First-principles data

Formula & Symmetry & Case & Theory & Remark & Result \\
\hline
CsNO₂ & Cm & - & PBEsol & without LO-TO splitting & top optical phonon 1316 cm⁻¹ \\
intermetallic MoPt₃ & Pm3̄m & same cell size and shape as CrPt₃ & LDA & - & net moment 0.00 μB per atom \\
LaCuO₂ (lanthanum copper oxide) & P6₃/mmc & - & r2SCAN & - & mean electron mass 0.85 electron masses \\
β-MgAgSb & - & - & HSE06 & without LO-TO splitting & top optical phonon 211 cm⁻¹ \\